According to WC, tetragonal Ta2Nb2Co4Si3Ge (I-42m) has a mean electron mass of 0.24 m_e. According to HSE06, rhombohedral Ba3SeO6 (R-3) has a calculated band gap of 4.8 eV. According to r2SCAN, cubic NbIrSi (F-43m) (remark: without LO-TO splitting) has a top optical phonon of 284 cm-1. At the r2SCAN level, orthorhombic LuPt (Cmcm) shows a density of states within about 0.2 eV of the Fermi level of 0.600 states/eV per atom, a mean Fermi velocity of 5.297 10⁵ m/s, a Drude plasma energy (mean over directions) of 5.212 eV and a resistivity times mean free path, ρλ (mean over directions) of 11.70 10⁻¹⁶ Ω m².